{"compound": "Y4AsSe3", "space_group": "Pm-3m", "system": "Gd substituting for Y (next to 2 As and 4 Se), 1 in 16", "method": "GGA-PBEsol", "mean density of states in a window of roughly ±0.4 eV centred on E_F [states/eV per atom]": 0.525, "spin polarization near E_F [%]": -19.21, "total spin magnetic moment of the cell [Bohr magnetons]": 6.682, "maximum atom-resolved spin moment [Bohr magnetons]": 6.856}
{"compound": "KAg3Te2", "space_group": "C2/m", "system": "(110) facet, d_slab = 13.0 Å", "method": "GGA-PBEsol", "IP [eV]": 4.15}
{"compound": "Ag4Tl4S6TeSe", "space_group": "P1", "method": "MS1", "remark": "doubtful: it includes the strain energy of another functional's geometry", "Ag2Tl2S3Se–Ag2Tl2S3Te mixing energy (C2 endmembers as reference) [meV atom⁻¹]": 1.288}
{"compound": "MgLaSb2", "space_group": "P4/nmm", "system": "neutral native lanthanum interstitial (La_i), relative to the pure elements, supercell of 64 atoms", "method": "OFR2", "remark": "doubtful: it includes the strain energy of another functional's geometry", "E_form [eV]": 1.44}
{"compound": "K2NaInSb2", "space_group": "Cmce", "system": "neutral vacancy on the indium sublattice (VIn), relative to the pure elements, supercell of 24 atoms", "method": "r²SCAN", "E_form [eV]": 2.86}
{"compound": "LaY5N6", "space_group": "C2/m", "method": "GGA-PBEsol", "isotropic shear modulus μ (Hill approximation) [GPa]": 113.0, "VRH Young's modulus [GPa]": 275.3, "isotropic Poisson ratio (VRH)": 0.217, "speed of sound (longitudinal, polycrystalline) [km/s]": 7.120, "isotropic aggregate V_S [km/s]": 4.278, "Debye characteristic temperature from elastic data [K]": 571.8}
{"compound": "Ba2UNiO6", "space_group": "Fm-3m", "method": "HISS", "remark": "doubtful", "isotropic shear modulus μ (Hill approximation) [GPa]": 61.76, "VRH Young's modulus [GPa]": 160.4, "C11 [GPa]": 200.6, "C12 [GPa]": 99.31, "C44 [GPa]": 70.53, "isotropic Poisson ratio (VRH)": 0.299}
{"compound": "VMo6", "space_group": "R-3m", "system": "(10-11) facet, d_slab = 7.5 Å", "method": "LDA", "workfunction [eV]": 4.50}
{"compound": "Ba3AuAg3", "space_group": "C2/m", "system": "(100) facet, d_slab = 11.2 Å", "method": "r²SCAN", "workfunction [eV]": 2.39}
{"compound": "K2TeBr4I2", "space_group": "I4/m", "method": "r²SCAN", "a-axis lattice constant [Å]": 7.627, "lattice constant c [Å]": 11.55}
{"compound": "Sr4PbS5", "space_group": "I4/mmm", "system": "(100) facet, d_slab = 4.2 Å", "method": "GGA-PBEsol", "surface energy σ [J/m^2]": 0.66}
{"compound": "YFeGe", "space_group": "I4/mmm", "system": "(100) surface, 8.0 Å film", "method": "GGA-PBEsol", "computed band-gap energy [eV]": 0.00}
{"compound": "Zr3Pt2AuAl3", "space_group": "P31m", "system": "nickel dopant on a platinum site (NiPt), site fraction 1/6", "method": "LDA", "remark": "doubtful: it includes the strain energy of another functional's geometry", "substitution energy [eV]": 1.29}
{"compound": "Bi2In3SbTe9", "space_group": "Cm", "system": "2D sheet, number of layers: 1", "method": "r2SCAN+D3(BJ)", "remark": "doubtful", "IP [eV]": 5.42}
{"compound": "Cd2Zn2SSe3", "space_group": "Amm2", "system": "Al substituting for Cd, 1 in 8", "method": "r²SCAN", "substitution energy [eV]": 0.55}
{"compound": "V2Pt", "space_group": "I4/mmm", "method": "GGA-PBEsol", "mean density of states in a window of roughly ±0.2 eV centred on E_F [states/eV per atom]": 1.179, "average Fermi velocity [10⁵ m/s]": 2.872}
{"compound": "Ti2Co3Al2", "space_group": "R3m", "method": "GGA-PBEsol", "average volume per atom [Å^3/atom]": 13.0}
{"compound": "Co3Cu4Al", "space_group": "P3m1", "system": "platinum dopant on a cobalt site (PtCo) (site 2 of 3), x_Pt = 16.7%", "method": "TASK", "mean density of states in a window of roughly ±0.4 eV centred on E_F [states/eV per atom]": 0.546, "spin polarization near E_F [%]": -52.14, "total spin magnetic moment of the cell [Bohr magnetons]": 9.613, "maximum atom-resolved spin moment [Bohr magnetons]": 2.048}
{"compound": "AgS2", "space_group": "P2/c", "system": "neutral vacancy on the sulfur sublattice (VS) (site 1 of 2), 24-site supercell, μ_Ag at the Ag-rich limit", "method": "LDA", "remark": "doubtful: it includes the strain energy of another functional's geometry", "E_form [eV]": 1.68}
{"compound": "HfTaFe4", "space_group": "F-43m", "system": "neutral Hf vacancy, 24-atom cell", "method": "PBEsol+DMFT", "maximum PM-phase persistent d-shell moment [Bohr magnetons]": 1.126, "maximum instantaneous local moment of a d shell [Bohr magnetons]": 2.097}
{"compound": "Y2ScInN4", "space_group": "C2/m", "system": "cadmium dopant on an indium site (CdIn), site fraction 1/4", "method": "TM", "remark": "doubtful: it includes the strain energy of another functional's geometry", "substitution energy [eV]": 1.62}
{"compound": "Sc2Ag2Ti2Se5S3", "space_group": "Cm", "method": "TM", "remark": "doubtful: it includes the strain energy of another functional's geometry", "ScAgTiS4–ScAgTiSe4 mixing energy (Imma endmembers as reference) [meV atom⁻¹]": 6.577}
{"compound": "SrFeCoSi2", "space_group": "I-4m2", "method": "PET-OMat-S (machine-learned potential)", "isotropic shear modulus μ (Hill approximation) [GPa]": 61.71, "VRH Young's modulus [GPa]": 144.3, "C11 [GPa]": 199.4, "C12 [GPa]": 45.55, "C13 [GPa]": 38.95, "C33 [GPa]": 77.31}
{"compound": "gallium antimonide", "system": "thin (100)-oriented layer, about 14 Å thick, with bismuth in place of the outermost antimony", "method": "HSE06", "mean density of states in a window of roughly ±0.2 eV centred on E_F [states/eV per atom]": 0.356}